First-principles data

| formula | symmetry | case | method | result |
|---|---|---|---|---|
| TiPt3SSe7 | Pm | - | GFN1-xTB (tight binding) | density of states within about 0.4 eV of the Fermi level 0.389 states/eV per atom |
| NiSi | - | slab model of the (001) surface, ≈8-Å-thick layer | PW91 | work function 4.44 eV |